- Ir(111), with a quarter layer of O in fcc hollows (2×2), F atom (bonded to Ti; one of 2 alike) of intact adsorbed TiF4, coverage 0.98 per nm²: PBEsol ΔSCF on r2SCAN+rVV10 geometries (remark: not checked against measurements; partly dissociated, with a bond stretched by over 18%; a bond of the surface opens) BE(F 1s) + Φ(adsorbate-free surface) − BE(F 1s, F bonded to Ti in TiF4 gas) -3.99 eV
- non-crystalline In-Zn oxide of metal composition In:Zn = 1:1, O atom (bonded to 2 In and 2 Zn; 2.92 Å from the defect) at interstitial H (charge +1; as a hydroxyl; nearest metals Zn at 2.5 Å, Zn at 2.6 Å, Zn at 2.6 Å, In at 2.6 Å and In at 2.8 Å): r2SCAN (remark: not checked against measurements; a learned potential made the glass; without the cell's charged background, about 0.2 eV higher per unit of positive charge; with the core hole its sign may differ) O 1s BE shift (initial state only) vs. mean O BE of the defect-free film 0.56 eV, initial-state O 1s core-level binding energy shift relative to the same atom in the defect-free structure 0.43 eV
- low quartz (O2Si), zirconium–sulfur defect pair (Zr_Si–S_O), total magnetization (μB): 1 for q = +3, 0 for q = +2, metastable minimum for q = +3: DD-r2SCAN (remark: it has rearranged away from the named sites; an unsure charge correction; such values missed their lab check) vertical optical emission energy, conduction band to defect, charge +3 before capture 7.66 eV, E_opt (vertical), electron photoionization to the conduction band from charge +2 10.34 eV, vertical luminescence energy for valence-band hole capture, initial defect charge +2 0.24 eV, vertical valence-band-to-defect transition energy, initial charge +3 2.92 eV
- H-covered Ge(110), reaction GeCl4(g) + H* → GeCl3* + HCl(g) (exchange with a surface group; the two bonds swap partners) at a surface Ge atom, 1.36 nm² cell: HSE06-D3(BJ)//r2SCAN+rVV10 (remark: not checked against measurements) reactant adsorption energy (negative if bound) -0.44 eV, ΔE_rxn from the separated reactants to the separated products -0.42 eV, energy of the adsorbed products relative to the separated reactants, before desorption -0.69 eV, desorption energy of the gaseous product 0.27 eV
- AlN, silicon–scandium defect pair (Si_Al–Sc_Al), charge +1, C1 symmetry, atom: the defect's Si, with 4 N as neighbours: r2SCAN Einstein wavenumber ν̃_E in the stiffest direction with the remaining atoms held fixed 573 1/cm, Einstein wavenumber along the intermediate principal axis (all other atoms fixed) 554 1/cm, Einstein-oscillator wavenumber ν̃_E for one atom vibrating along its axis of smallest force constant in an otherwise rigid lattice 532 1/cm
- alpha-quartz GeO2, nitrogen–nitrogen defect pair (N_O–N_O), charge -1, spin 1/2, about C1 symmetry, nucleus: N with 2 Ge at 1.81 Å, part of the defect and with the most spin: r2SCAN on HSE06 geometries (remark: this charge is never the stable one; in a test radical the isotropic part was over 25% off the all-electron value) isotropic ¹⁴N hfcc 52.1 MHz, nitrogen-14 anisotropic hyperfine parameter (A∥ − a)/2 39.0 MHz
- monoclinic ZrO2 (P21/c), Ag on Zr's site, charge +2, spin 1/2, about C1 symmetry, nucleus: O with 1 Ag at 2.06 Å and 3 Zr at 2.19 to 2.38 Å, 2.72 Å from the atom with the most spin: HSE06 (remark: a lower, rearranged state exists) p-orbital spin population in the atom's PAW sphere 0.034 electrons
- bare bixbyite Y2O3(111), surface Y atom (bonded to 5 O, and to F of the adsorbate; 0.9 Å below the adsorbate-free surface's top heavy atom; one of 2 alike) beside reacted MoF6 (split into F5Mo (on O and Y) and F (on Y)), coverage 0.52 per nm²: HSE06 ΔSCF on r2SCAN+rVV10 geometries (remark: its lab check passed, but had no case like this; its calibration, in a metal, may not carry over; other products may be lower; less sure for a transition metal in a compound) binding energy E_b of the yttrium 3d5/2 level with respect to the vacuum level of the surface without adsorbates (calibrated to one measured line) 161.24 eV